DFT results

Crystal & System & Functional & Remark & Result \\
\hline
gas-phase dissociation GeMe2F2 → GeMeF2 + CH3 & - & B2GP-PLYP-D3(BJ)//ωB97X-D3(BJ) & not checked against measurements & bond dissociation energy at 0 K 3.48 eV \\
bixbyite indium oxide & substitutional F impurity at the O site & r²SCAN & - & d_NN(F–In) at q = +1 2.24 Å; F off-site displacement, q = +1 0.09 Å \\